Computed values

orthorhombic C8H7ClO (P212121); r2SCAN+rVV10; quadrupole coupling size (Cl) 68.1 MHz; highest NQR line (Cl) 34.1 MHz
Li3Pt2Si (I41/amd); r2SCAN; electrons per atom (filled shells, Pt 5d) 9.2; band centre from the Fermi level (filled shells, Pt 5d) -3.56 eV; electrons per atom (filled shells, Si 3p) 3.2; band centre from the Fermi level (filled shells, Si 3p) -3.95 eV
orthorhombic In3AgBa (Cmcm); r2SCAN; plasma frequency 4.66 eV; rms Fermi velocity 7.56 ×10⁵ m/s; resistivity times mean free path 18.3 ×10⁻¹⁶ Ω m²; lowest plasma frequency 4.15 eV; highest plasma frequency 5.09 eV; resistivity times mean free path along best axis 15.7 ×10⁻¹⁶ Ω m²
BaNi2Cu (R-3m); r2SCAN; resistivity times mean free path along worst axis 60.5 ×10⁻¹⁶ Ω m²
tetragonal Fe2NdBaO5 (P4/mmm); r2SCAN+U; distance to the next valence band of its spin 1.56 eV
triclinic C8H12F6N4O6S2Zn (P-1); r2SCAN+rVV10; bulk modulus 12 GPa
orthorhombic Al4RhLa (Cmcm); r2SCAN; volume 19 Å³/atom
orthorhombic RuHoGe (Pnma); r2SCAN; states at the Fermi level per eV per atom of its element (Ho 5d) 0.70; states at the Fermi level per eV per atom of its element (Ru 4d) 0.90; states at the Fermi level per eV per atom of its element (Ge 4s) 0.024; states at the Fermi level per eV per atom of its element (Ge 4p) 0.49
monoclinic C18H10F8N2O2 (C2/c); r2SCAN+rVV10; electrons per atom (filled shells, N 2p) 3.5; band centre from the valence band top (filled shells, N 2p) -5.09 eV; electrons per atom (filled shells, F 2p) 5.3; band centre from the valence band top (filled shells, F 2p) -6.08 eV
Hf3Zn5 (Cmcm); r2SCAN; formation energy -0.2 eV/atom
hexagonal GaCu6Pd (P-6m2); r2SCAN; mean Bader basin volume (Pd) 15.6 Å³; mean Bader basin volume (Cu) 11.6 Å³; mean Bader basin volume (Ga) 13.0 Å³
tetragonal ZnCuLa2 (P4/mmm); r2SCAN; formation energy -0.2 eV/atom